DFT results

compound; symmetry; theory; remark; result
Pm-3m TlBr(110) on Fd-3m Si(100), fit 4; -; r²SCAN+rVV10; -; "work of separation (WoS) 0.758 J/m²; minimum interfacial distance 2.38 Å; dipole-induced potential shift at the interface -0.836 eV"
hexagonal WSe₂(0001) grown on rhombohedral La₄Ti₃O₁₂(0001); -; r²SCAN+rVV10 with HSE06 band edges; -; "band offset VBM(WSe₂) − VBM(La₄Ti₃O₁₂) 1.38 eV; band offset CBM(WSe₂) − CBM(La₄Ti₃O₁₂) -1.70 eV"
4H-SiC/amorphous Ca₀.₅Zr₀.₅O₁.₀₉N₀.₂₇ interface; -; r²SCAN with hybrid band edges; a learned potential made the glass; valence band offset (VBO, barrier for holes from 4H-SiC into Ca₀.₅Zr₀.₅O₁.₀₉N₀.₂₇) 1.39 eV
titanium niobium carbide TiNb₂C₂; C2/c, #15; r2SCAN; -; K0 211 GPa
cobalt nickel silicide CoNiSi₄; R3̄m, #166; r2SCAN; -; K0 188 GPa
tetragonal CdZnTe₂(112) [zincblende (110)] on an orthorhombic BaCu₂S₂(001) substrate; -; r²SCAN+rVV10; -; "work of separation (WoS) 0.717 J/m²; minimum interfacial distance 2.33 Å; dipole-induced potential shift at the interface -0.265 eV"
Sn/ZnSe(110) Schottky junction; -; r²SCAN with HSE06 band edges; "this method failed a lab check: a barrier's change between two contacts on one III–V crystal; this method failed a lab check: a barrier's change between two nitrides or other such compounds on Si or Ge"; "Schottky barrier Φn 0.778 eV; Schottky barrier Φp 1.51 eV"
body-centered cubic Na(100) on a cubic TiIr₃(100) substrate, fit 4; -; r²SCAN+rVV10; -; "work of separation (WoS) 1.72 J/m²; minimum interfacial distance 2.81 Å; work function of Na minus that of TiIr₃ -2.50 eV"
rhombohedral MoS₂(0001) covered by cubic LaRh₂(111); -; r²SCAN+rVV10 with HSE06 band edges; this method failed a lab check: a barrier's change between two metals on one substrate; "Schottky barrier Φn 0.452 eV; Schottky barrier Φp 0.959 eV"
cubic pyrochlore Ca₂Ta₂O₇(110) on a cubic ZrO₂(110) substrate; -; r²SCAN+rVV10; -; "work of separation (WoS) 1.65 J/m²; minimum interfacial distance 1.97 Å; dipole-induced potential shift at the interface 0.377 eV"
cubic Si(100) grown on cubic CaO(100); -; r²SCAN+rVV10 with HSE06 band edges; -; "band offset VBM(Si) − VBM(CaO) 2.55 eV; band offset CBM(Si) − CBM(CaO) -1.64 eV"
orthorhombic PtO₂(010) on a monoclinic Ga₂O₃(100) substrate; -; r²SCAN+rVV10; -; "work of separation (WoS) 1.43 J/m²; minimum interfacial distance 1.89 Å; dipole-induced potential shift at the interface 1.85 eV"